At the r²SCAN level, As3Cd2PPbSi [P1, no. 1] (remark: doubtful: the gap is so narrow that the bands may be inverted) shows an electron effective mass of 0.03 m_e. At the HSE06 level, SeSn [Fmm2, no. 42] (remark: doubtful) shows a calculated E_gap of 0.34 eV. Experiment gives SeSn (phase not stated) a band gap of 0.9 eV (indirect, bulk). According to r²SCAN, φ-AgIn2 (biaxially strained by -1.5% in the (110) plane) (remark: without LO-TO splitting) has a highest-frequency Γ mode without LO–TO splitting of 172 1/cm. According to r²SCAN, Ge9Si5 [R3m] (remark: without LO-TO splitting) has a highest-frequency Γ mode without LO–TO splitting of 475 1/cm. According to PET-OMat-S (machine-learned potential), L10 PtV (uniaxially strained by +2% along [001], zero transverse strain) (remark: without LO-TO splitting) has a highest-frequency Γ mode without LO–TO splitting of 203 1/cm. At the rVV10 level, GeIr2Se8Sn [P-1, no. 2] shows a cell volume per atom of 23.6 Å³/atom. At the PET-MAD-S 1.6 (machine-learned potential) level, Ca2PbSeSrTe3 [Pm, no. 6] shows a G_VRH of 24.03 GPa, a Hill-averaged Young's modulus of 59.78 GPa, an ω_max(Γ) of the simulation cell of 208.9 1/cm, an enthalpy of mixing ΔH_mix from the P2/m end members SrCa2PbTe4 and SrCa2PbSe4 of 18.39 meV/atom, a VRH Poisson's ratio of 0.244 and a longitudinal wave speed cL in a polycrystal of 3.663 km s⁻¹. According to PBEsol, Ba2BN2Br [R-3m] (on the lattice of Ba2BN2Cl) has a wavenumber of the lowest-lying optical phonon at the Brillouin zone centre (negative if imaginary) of 41.41 1/cm, a mean electronic dielectric constant ε∞ of 3.951, a n∞ (orientational average) of 1.988 and a linear birefringence (e-ray index minus o-ray index) of 0.038. At the HSE06 level, BaAl2Se4 [I4/m] (remark: doubtful: it includes the strain energy of another functional's geometry) shows a formation energy per atom of -1.44 eV per atom. According to PBEsol, Al4As4BSb [Imm2, no. 44] has a calculated E_gap of 0.28 eV. At the MS-B86bl level, NaO8SbW2 [I-4, no. 82] shows an electron effective mass of 1.04 m_e. At the r²SCAN level, Al2Se5 [I4/m, no. 87] (ε_[100] = +1%, uniaxial) shows a cell length c of 6.391 Å, a volumetric mass density of 4.173 g/cm^3, an average nearest-neighbor distance ⟨dNN⟩ of 2.453 Å, a shortest Se–X distance (X in the first shell) of 2.415 Å, a maximum distance from Se to its first-shell neighbors of 2.682 Å and a mean strain normal to the load axis of 0.043 %. According to LDA, HfSn2Te8Zr [I-4m2, no. 119] has a formation energy per atom of -0.27 eV per atom. At the PBEsol level, chromatite (CaCrO4) (under 5 GPa) shows an a-axis lattice constant of 7.074 Å, a cell length c of 6.141 Å, a volumetric mass density of 3.373 g/cm^3, an average nearest-neighbor distance ⟨dNN⟩ of 1.748 Å, a shortest Cr–X distance (X in the first shell) of 1.638 Å and a maximum distance from Cr to its first-shell neighbors of 1.638 Å. As measured, CaCrO4 (H0_3 type, I41/amd) at ambient pressure has a = 7.26, c = 6.35 Å. As measured, CaCrO4 (I41/amd) at ambient pressure has a density of 3.12 g/cm³. According to HSE06, NiPtPd8Bi2 [C2/m] has a calculated E_gap of 0.00 eV. At the PBEsol level, Cd4Mg3S5Se2 [R3m, no. 160] (fixed Mg3Zn4S5Se2 cell) shows a calculated E_gap of 1.74 eV. According to PBEsol, LaNi4Sr [F-43m, no. 216] has a mean density of states in a window of roughly ±0.2 eV centred on EF of 0.773 states/eV per atom, a G_VRH of 32.56 GPa, a Hill-averaged Young's modulus of 88.36 GPa, an elastic tensor component C11 of 136.8 GPa, an elastic tensor component C12 of 86.08 GPa and an elastic tensor component C44 of 38.48 GPa. According to PBEsol, Cu2HfS4Zn [I-42m, no. 121] (biaxially strained by +1.6% in the (001) plane) has a cell volume per atom of 19.4 Å³/atom. According to r²SCAN, Mg2SSe4Zn3 [R3m, no. 160] (biaxially strained by +0.8% in the (10-10) plane) (remark: without LO-TO splitting) has a highest-frequency Γ mode without LO–TO splitting of 334 1/cm. At the r²SCAN level, AsBr6Li2Na [R-3, no. 148] shows a low-frequency dielectric constant of 13.7. At the r2SCAN+D3(BJ)-ATM level, KNaLiAlH6 [F-43m] shows a mean electronic dielectric constant ε∞ of 3.324, a n∞ (orientational average) of 1.823 and a linear birefringence (e-ray index minus o-ray index) of 0.000. According to GW (G0W0 from r2SCAN), AlGa2N5Y2 [R-3m, no. 166] (fixed Y2Sc2AlN5 cell) has a calculated E_gap of 1.69 eV. According to HISS, I6Na2Ru [R-3, no. 148] has a magnetic moment of 0.22 μB/atom. According to rev-vdW-DF2, Co2Pt8ZnCd [I4/mmm] has a magnetic moment of 0.44 μB/atom.